Relaxed structures from a DFT study of Hf(MeCp)2(CH3) adsorbed on Hf/N-terminated HfN(100)

They can include metastable forms and reference structures, such as a clean host or a free molecule. Learned potentials proposed many of the starting structures, and made any amorphous part.

A slab (C13H17Hf61N60), relaxed in rev-vdW-DF2 with the first 60 atoms held:
151
Lattice="13.205 0 0 -6.2141 11.6514 0 0 0 27.5" pbc="T T F"
N 0.01 0 6
Hf 8.166 0.388 6
N 3.117 0.777 6
Hf 11.273 1.165 6
N 6.224 1.554 6
Hf 1.175 1.942 6
N 9.331 2.33 6
Hf 4.282 2.719 6
N -0.767 3.107 6
Hf 7.389 3.495 6
N 2.34 3.884 6
Hf 10.496 4.272 6
N 5.447 4.661 6
Hf 0.398 5.049 6
N 8.554 5.437 6
Hf 3.505 5.826 6
N -1.544 6.214 6
Hf 6.613 6.603 6
N 1.563 6.991 6
Hf -3.485 7.379 6
N 4.671 7.768 6
Hf -0.378 8.156 6
N 7.778 8.544 6
Hf 2.729 8.933 6
N -2.32 9.321 6
Hf 5.836 9.71 6
N 0.787 10.098 6
Hf -4.262 10.486 6
N 3.894 10.875 6
Hf -1.155 11.263 6
Hf 0.01 0 8.265
N 8.166 0.388 8.265
Hf 3.117 0.777 8.265
N 11.273 1.165 8.265
Hf 6.224 1.554 8.265
N 1.175 1.942 8.265
Hf 9.331 2.33 8.265
N 4.282 2.719 8.265
Hf -0.767 3.107 8.265
N 7.389 3.495 8.265
Hf 2.34 3.884 8.265
N 10.496 4.272 8.265
Hf 5.447 4.661 8.265
N 0.398 5.049 8.265
Hf 8.554 5.437 8.265
N 3.505 5.826 8.265
Hf -1.544 6.214 8.265
N 6.613 6.603 8.265
Hf 1.563 6.991 8.265
N -3.485 7.379 8.265
Hf 4.671 7.768 8.265
N -0.378 8.156 8.265
Hf 7.778 8.544 8.265
N 2.729 8.933 8.265
Hf -2.32 9.321 8.265
N 5.836 9.71 8.265
Hf 0.787 10.098 8.265
N -4.262 10.486 8.265
Hf 3.894 10.875 8.265
N -1.155 11.263 8.265
Hf 8.16 0.403 10.525
Hf 11.261 1.175 10.536
Hf 1.176 1.936 10.523
Hf 4.296 2.72 10.528
Hf 10.477 4.269 10.53
Hf 0.395 5.051 10.523
Hf 3.517 5.819 10.534
Hf 6.62 6.582 10.534
Hf -3.491 7.368 10.523
Hf -0.38 8.158 10.524
Hf 2.724 8.931 10.523
Hf 5.84 9.708 10.523
Hf -4.26 10.486 10.525
Hf -1.149 11.274 10.535
N 0.006 0.001 10.569
N 3.122 0.78 10.567
N 6.231 1.564 10.614
N 9.326 2.331 10.552
N -0.772 3.11 10.566
Hf 7.39 3.494 10.638
N 2.342 3.88 10.559
N 5.449 4.655 10.55
N 8.552 5.43 10.612
N -1.55 6.21 10.566
N 1.566 6.988 10.569
N 4.675 7.764 10.557
N 7.78 8.536 10.561
N -2.323 9.317 10.571
N 0.788 10.104 10.564
N 3.889 10.876 10.56
Hf 3.102 0.767 12.717
Hf -0.752 3.112 12.709
Hf 2.323 3.875 12.7
Hf -1.532 6.217 12.709
Hf 1.56 6.989 12.719
Hf 4.669 7.782 12.699
Hf 7.776 8.561 12.702
Hf -2.316 9.328 12.718
Hf 0.784 10.078 12.713
Hf 3.895 10.857 12.701
Hf -6.204 11.649 12.72
N 8.174 0.364 12.786
N 11.287 1.149 12.829
Hf 6.204 1.523 12.824
Hf 9.36 2.324 12.77
N 4.257 2.713 12.808
N 10.518 4.277 12.818
Hf 5.423 4.678 12.76
N 3.486 5.832 12.825
N 6.608 6.623 12.827
N -3.477 7.39 12.801
N 1.173 1.94 12.856
N 0.399 5.048 12.855
Hf 8.552 5.442 12.879
N -0.381 8.154 12.856
N 2.727 8.93 12.856
N 5.835 9.709 12.859
N -4.262 10.484 12.856
N -1.159 11.255 12.872
N 7.375 3.482 12.978
H 10.275 1.819 14.731
H 4.377 5.116 14.691
H 8.375 6.462 14.92
H 8.049 0.288 15.141
H 9.781 5.378 15.106
Hf 7.396 3.442 15.329
C 8.697 5.468 15.319
H 6.25 7.223 15.288
C 9.4 2.089 15.353
H 4.313 2.512 15.416
C 5.098 4.622 15.364
C 8.345 1.16 15.713
C 4.942 3.276 15.86
C 5.836 5.377 16.323
C 6.033 6.857 16.305
H 8.645 5.649 16.401
C 9.59 2.957 16.489
H 10.356 3.726 16.565
H 5.114 7.359 16.651
C 7.92 1.499 17.016
H 6.851 7.173 16.968
C 5.618 3.218 17.099
C 6.197 4.5 17.362
C 8.709 2.578 17.514
H 7.156 0.965 17.576
H 5.625 2.369 17.773
H 6.761 4.786 18.246
C 8.688 3.117 18.909
H 8.992 4.173 18.945
H 7.698 3.021 19.377
H 9.398 2.552 19.536

A slab (C13H17Hf61N60), relaxed in rev-vdW-DF2 with the first 60 atoms held:
151
Lattice="13.205 0 0 -6.2141 11.6514 0 0 0 27.5" pbc="T T F"
N 0.01 0 6
Hf 8.166 0.388 6
N 3.117 0.777 6
Hf 11.273 1.165 6
N 6.224 1.554 6
Hf 1.175 1.942 6
N 9.331 2.33 6
Hf 4.282 2.719 6
N -0.767 3.107 6
Hf 7.389 3.495 6
N 2.34 3.884 6
Hf 10.496 4.272 6
N 5.447 4.661 6
Hf 0.398 5.049 6
N 8.554 5.437 6
Hf 3.505 5.826 6
N -1.544 6.214 6
Hf 6.613 6.603 6
N 1.563 6.991 6
Hf -3.485 7.379 6
N 4.671 7.768 6
Hf -0.378 8.156 6
N 7.778 8.544 6
Hf 2.729 8.933 6
N -2.32 9.321 6
Hf 5.836 9.71 6
N 0.787 10.098 6
Hf -4.262 10.486 6
N 3.894 10.875 6
Hf -1.155 11.263 6
Hf 0.01 0 8.265
N 8.166 0.388 8.265
Hf 3.117 0.777 8.265
N 11.273 1.165 8.265
Hf 6.224 1.554 8.265
N 1.175 1.942 8.265
Hf 9.331 2.33 8.265
N 4.282 2.719 8.265
Hf -0.767 3.107 8.265
N 7.389 3.495 8.265
Hf 2.34 3.884 8.265
N 10.496 4.272 8.265
Hf 5.447 4.661 8.265
N 0.398 5.049 8.265
Hf 8.554 5.437 8.265
N 3.505 5.826 8.265
Hf -1.544 6.214 8.265
N 6.613 6.603 8.265
Hf 1.563 6.991 8.265
N -3.485 7.379 8.265
Hf 4.671 7.768 8.265
N -0.378 8.156 8.265
Hf 7.778 8.544 8.265
N 2.729 8.933 8.265
Hf -2.32 9.321 8.265
N 5.836 9.71 8.265
Hf 0.787 10.098 8.265
N -4.262 10.486 8.265
Hf 3.894 10.875 8.265
N -1.155 11.263 8.265
Hf 8.157 0.374 10.531
Hf 11.275 1.164 10.523
Hf 1.174 1.939 10.525
Hf 4.282 2.72 10.525
Hf 7.387 3.497 10.521
Hf 10.505 4.287 10.53
Hf 0.396 5.072 10.533
Hf 3.496 5.832 10.52
N -1.542 6.222 10.546
Hf 6.612 6.603 10.525
Hf -3.472 7.387 10.529
Hf 2.708 8.924 10.532
Hf 5.838 9.711 10.526
N 0.781 10.093 10.547
Hf -4.256 10.482 10.534
Hf -1.156 11.247 10.528
N 0.011 0 10.557
N 3.121 0.773 10.568
N 6.222 1.548 10.56
N 9.332 2.33 10.576
N -0.765 3.114 10.563
N 2.336 3.89 10.565
N 5.441 4.665 10.567
N 8.558 5.442 10.56
N 1.562 6.993 10.615
N 4.663 7.769 10.565
Hf -0.379 8.156 10.644
N 7.783 8.543 10.569
N -2.313 9.316 10.616
N 3.888 10.869 10.565
Hf 3.106 0.789 12.716
Hf 6.211 1.573 12.702
Hf 9.328 2.332 12.718
Hf -0.758 3.088 12.704
Hf 2.346 3.872 12.705
Hf 5.451 4.659 12.714
Hf 8.532 5.44 12.703
Hf 4.683 7.769 12.706
Hf 7.762 8.549 12.717
Hf 3.914 10.876 12.706
Hf -6.202 11.65 12.715
N 8.174 0.407 12.823
N 10.483 4.256 12.821
N 0.401 5.028 12.826
N 3.516 5.82 12.803
Hf -1.553 6.191 12.76
N -3.512 7.371 12.802
N 2.748 8.942 12.824
Hf -2.35 9.338 12.828
Hf 0.801 10.118 12.761
N -1.161 11.29 12.799
N 11.271 1.166 12.851
N 1.173 1.942 12.861
N 4.28 2.723 12.857
N 7.386 3.498 12.85
N 6.608 6.602 12.857
Hf 1.563 6.991 12.878
N 5.835 9.712 12.861
N -4.267 10.49 12.874
N -0.396 8.167 12.984
H -2.184 5.266 14.695
H 1.26 11.132 14.702
H 1.702 5.923 14.978
H 2.579 7.474 14.99
C 1.64 6.979 15.32
H -3.571 7.511 15.306
Hf -0.423 8.177 15.342
H -1.385 11.251 15.277
H 0.333 4.283 15.437
C -1.833 6.075 15.36
C 0.715 10.433 15.361
H 3.341 9.442 15.488
C -2.668 7.169 15.801
C -0.655 10.627 15.781
C -0.002 4.584 16.443
C -0.881 5.791 16.391
H 1.782 6.884 16.406
C 1.414 9.752 16.41
C 2.896 9.585 16.486
H -0.566 3.738 16.871
H 3.346 10.494 16.92
C -0.782 10.019 17.049
H 0.886 4.74 17.071
C -2.182 7.567 17.066
H 3.191 8.736 17.119
C -1.071 6.737 17.413
C 0.482 9.464 17.422
H -2.64 8.313 17.703
H -1.669 10.056 17.67
H -0.495 6.787 18.335
H 0.705 8.945 18.352

A slab (C13H17Hf61N60), relaxed in rev-vdW-DF2 with the first 60 atoms held:
151
Lattice="13.205 0 0 -6.2141 11.6514 0 0 0 27.5" pbc="T T F"
N 0.01 0 6
Hf 8.166 0.388 6
N 3.117 0.777 6
Hf 11.273 1.165 6
N 6.224 1.554 6
Hf 1.175 1.942 6
N 9.331 2.33 6
Hf 4.282 2.719 6
N -0.767 3.107 6
Hf 7.389 3.495 6
N 2.34 3.884 6
Hf 10.496 4.272 6
N 5.447 4.661 6
Hf 0.398 5.049 6
N 8.554 5.437 6
Hf 3.505 5.826 6
N -1.544 6.214 6
Hf 6.613 6.603 6
N 1.563 6.991 6
Hf -3.485 7.379 6
N 4.671 7.768 6
Hf -0.378 8.156 6
N 7.778 8.544 6
Hf 2.729 8.933 6
N -2.32 9.321 6
Hf 5.836 9.71 6
N 0.787 10.098 6
Hf -4.262 10.486 6
N 3.894 10.875 6
Hf -1.155 11.263 6
Hf 0.01 0 8.265
N 8.166 0.388 8.265
Hf 3.117 0.777 8.265
N 11.273 1.165 8.265
Hf 6.224 1.554 8.265
N 1.175 1.942 8.265
Hf 9.331 2.33 8.265
N 4.282 2.719 8.265
Hf -0.767 3.107 8.265
N 7.389 3.495 8.265
Hf 2.34 3.884 8.265
N 10.496 4.272 8.265
Hf 5.447 4.661 8.265
N 0.398 5.049 8.265
Hf 8.554 5.437 8.265
N 3.505 5.826 8.265
Hf -1.544 6.214 8.265
N 6.613 6.603 8.265
Hf 1.563 6.991 8.265
N -3.485 7.379 8.265
Hf 4.671 7.768 8.265
N -0.378 8.156 8.265
Hf 7.778 8.544 8.265
N 2.729 8.933 8.265
Hf -2.32 9.321 8.265
N 5.836 9.71 8.265
Hf 0.787 10.098 8.265
N -4.262 10.486 8.265
Hf 3.894 10.875 8.265
N -1.155 11.263 8.265
Hf 8.173 0.398 10.535
Hf 11.268 1.178 10.528
Hf 1.164 1.949 10.534
Hf 4.283 2.714 10.523
N -0.772 3.106 10.55
Hf 7.405 3.498 10.525
Hf 0.376 5.046 10.534
Hf 3.502 5.829 10.523
Hf 6.626 6.597 10.537
Hf -3.479 7.361 10.53
Hf -0.386 8.145 10.523
Hf 2.728 8.935 10.525
Hf 5.83 9.707 10.523
Hf -4.259 10.484 10.523
Hf -1.153 11.262 10.525
N 0.006 0 10.559
N 3.113 0.777 10.569
N 6.229 1.557 10.563
N 9.338 2.341 10.614
N 2.335 3.886 10.556
Hf 10.495 4.272 10.637
N 5.451 4.657 10.56
N 8.557 5.434 10.554
N -1.549 6.209 10.611
N 1.555 6.989 10.561
N 4.674 7.764 10.569
N 7.783 8.541 10.567
N -2.321 9.314 10.566
N 0.784 10.093 10.571
N 3.895 10.88 10.567
Hf 3.118 0.773 12.718
Hf 6.208 1.542 12.711
Hf 2.354 3.889 12.698
Hf 5.431 4.654 12.7
Hf 1.579 6.997 12.702
Hf 4.669 7.767 12.72
Hf 7.775 8.56 12.71
Hf -2.323 9.332 12.709
Hf 0.791 10.105 12.718
Hf 3.893 10.857 12.717
Hf -6.204 11.632 12.701
N 11.28 1.14 12.81
N 1.191 1.928 12.824
Hf 9.315 2.298 12.824
Hf -0.739 3.094 12.759
N 7.364 3.491 12.783
N 0.419 5.055 12.828
Hf 8.535 5.459 12.772
N 6.593 6.607 12.83
N -3.492 7.401 12.818
N -0.373 8.169 12.801
N 8.161 0.382 12.871
N 4.281 2.716 12.856
N 3.505 5.825 12.859
Hf -1.539 6.213 12.879
N 2.727 8.931 12.856
N 5.835 9.707 12.856
N -4.263 10.486 12.855
N -1.155 11.259 12.856
N 10.491 4.253 12.978
H 0.161 2.398 14.689
H 7.661 6.013 14.748
H -0.588 6.579 14.915
H 7.363 3.32 15.111
H -2.223 7.266 15.122
Hf 10.45 4.247 15.33
H 1.106 5.064 15.268
C -1.609 6.366 15.321
H 11.115 1.097 15.43
C -0.614 2.797 15.365
C 8.309 5.359 15.362
C 7.991 3.982 15.695
C 11.487 2.017 15.869
C -0.304 3.814 16.316
C 0.897 4.701 16.287
H -1.41 6.397 16.401
C 8.976 5.918 16.515
H 1.782 4.141 16.631
H 9.287 6.955 16.614
H 0.781 5.572 16.947
C 8.483 3.745 16.997
C 11.116 2.589 17.107
C -1.244 3.716 17.358
H 8.378 2.806 17.535
C 9.051 4.942 17.523
H 10.371 2.192 17.786
H -1.262 4.354 18.238
C 9.524 5.15 18.926
H -2.916 5.937 18.989
H 9.931 4.23 19.368
H 8.678 5.464 19.56

A slab (C13H17Hf61N60), relaxed in rev-vdW-DF2 with the first 60 atoms held:
151
Lattice="13.205 0 0 -6.2141 11.6514 0 0 0 27.5" pbc="T T F"
N 0.01 0 6
Hf 8.166 0.388 6
N 3.117 0.777 6
Hf 11.273 1.165 6
N 6.224 1.554 6
Hf 1.175 1.942 6
N 9.331 2.33 6
Hf 4.282 2.719 6
N -0.767 3.107 6
Hf 7.389 3.495 6
N 2.34 3.884 6
Hf 10.496 4.272 6
N 5.447 4.661 6
Hf 0.398 5.049 6
N 8.554 5.437 6
Hf 3.505 5.826 6
N -1.544 6.214 6
Hf 6.613 6.603 6
N 1.563 6.991 6
Hf -3.485 7.379 6
N 4.671 7.768 6
Hf -0.378 8.156 6
N 7.778 8.544 6
Hf 2.729 8.933 6
N -2.32 9.321 6
Hf 5.836 9.71 6
N 0.787 10.098 6
Hf -4.262 10.486 6
N 3.894 10.875 6
Hf -1.155 11.263 6
Hf 0.01 0 8.265
N 8.166 0.388 8.265
Hf 3.117 0.777 8.265
N 11.273 1.165 8.265
Hf 6.224 1.554 8.265
N 1.175 1.942 8.265
Hf 9.331 2.33 8.265
N 4.282 2.719 8.265
Hf -0.767 3.107 8.265
N 7.389 3.495 8.265
Hf 2.34 3.884 8.265
N 10.496 4.272 8.265
Hf 5.447 4.661 8.265
N 0.398 5.049 8.265
Hf 8.554 5.437 8.265
N 3.505 5.826 8.265
Hf -1.544 6.214 8.265
N 6.613 6.603 8.265
Hf 1.563 6.991 8.265
N -3.485 7.379 8.265
Hf 4.671 7.768 8.265
N -0.378 8.156 8.265
Hf 7.778 8.544 8.265
N 2.729 8.933 8.265
Hf -2.32 9.321 8.265
N 5.836 9.71 8.265
Hf 0.787 10.098 8.265
N -4.262 10.486 8.265
Hf 3.894 10.875 8.265
N -1.155 11.263 8.265
Hf 8.171 0.415 10.537
Hf 11.262 1.184 10.502
Hf 1.161 1.944 10.528
Hf 4.301 2.717 10.515
Hf 10.473 4.262 10.523
Hf 0.385 5.037 10.528
Hf 3.512 5.815 10.543
Hf 6.612 6.585 10.514
Hf -3.495 7.367 10.519
Hf -0.375 8.159 10.521
Hf 2.719 8.919 10.521
Hf 5.837 9.699 10.521
Hf -4.256 10.484 10.523
Hf -1.141 11.279 10.536
N 3.117 0.783 10.56
N 6.242 1.567 10.609
N 9.33 2.326 10.605
N -0.783 3.106 10.615
Hf 7.412 3.497 10.622
N 2.341 3.875 10.569
N 5.462 4.654 10.605
N 8.55 5.443 10.58
N -1.551 6.213 10.573
N 1.555 6.977 10.56
N 4.672 7.758 10.57
N 7.775 8.533 10.558
N -2.315 9.319 10.57
N 0.796 10.109 10.576
N 3.894 10.875 10.572
N -6.212 11.649 10.562
Hf 3.1 0.763 12.701
N 11.292 1.057 12.703
Hf 2.307 3.873 12.709
N 10.491 4.361 12.708
Hf -1.532 6.229 12.716
Hf 1.567 6.984 12.715
Hf 4.66 7.767 12.712
Hf 7.777 8.562 12.701
Hf -2.321 9.334 12.712
Hf 0.788 10.077 12.719
Hf 3.894 10.837 12.704
Hf -6.194 11.631 12.701
N 8.193 0.366 12.812
Hf 6.235 1.534 12.839
N 4.259 2.712 12.756
N 7.433 3.486 12.85
Hf 5.403 4.672 12.821
N 6.593 6.629 12.761
N -3.473 7.406 12.804
N 1.159 1.932 12.858
Hf -0.804 3.098 12.852
N 0.38 5.038 12.853
Hf 8.548 5.472 12.887
N 3.49 5.814 12.88
N -0.376 8.158 12.856
N 2.718 8.925 12.861
N 5.833 9.696 12.852
N -4.257 10.48 12.864
N -1.152 11.264 12.861
Hf 9.47 2.354 12.963
H 5.051 1.514 14.9
C 11.197 2.691 14.911
H 4.35 4.101 14.932
H 11.916 1.838 14.992
Hf 7.645 3.552 15.094
H 7.727 6.766 15.082
C 8.342 5.862 15.243
C 5.673 2.297 15.372
C 9.778 2.293 15.363
C 5.267 3.72 15.412
H 9.398 6.167 15.365
H 9.626 1.213 15.524
C -1.675 3.854 15.744
H -0.725 4.398 15.694
H 8.068 5.521 16.265
H 5.581 6.394 16.301
C 9.455 3.175 16.529
C 6.426 2.062 16.584
C 10.553 4.115 16.672
C 5.748 4.273 16.654
H 6.877 1.113 16.87
C 5.475 5.665 17.123
C 6.452 3.266 17.34
H 9.061 2.729 17.45
H 4.442 5.75 17.5
H -1.634 5.701 17.72
H 9.798 5.865 17.704
C -2.579 5.14 17.759
H 6.153 5.964 17.934
H 6.971 3.41 18.287
H 10.557 4.655 18.747
